First-principles data

At the HSE06 level, the (Ca_Ga + Li_Ga) complex in monoclinic gallia (charge -2, spin 1/2, on the Ga site with 4 O at a mean 1.84 Å and the Ga site with 6 O at a mean 2.00 Å, about C1 symmetry, nucleus: Ca with 6 O at 2.15 to 2.36 Å, part of the defect, 2.28 Å from the atom with the most spin) (remark: the isotropic part lacks core polarization) shows a ⁴³Ca principal hyperfine constant A1 (smallest in magnitude) of 3.50 MHz, a principal ⁴³Ca hyperfine coupling of middle magnitude of 3.74 MHz and a largest principal ⁴³Ca hyperfine interaction constant by absolute value of 4.04 MHz.